Q: What does rev-vdW-DF2 give for substitutional defect Ge_S in an unsupported 1T-HfS2 sheet one monolayer thick (remark: not checked against measurements)?
A: The formation energy when neutral (from diamond-structure Ge and α-S) is 4.36 eV.

Q: What does r²SCAN+rVV10 give for the in-layer O interstitial defect in free-standing ML 2H-MoS2 (remark: the same atoms are lower as another defect; not checked against measurements)?
A: The neutral-state formation energy with gaseous O2 as the reference phase is 1.05 eV.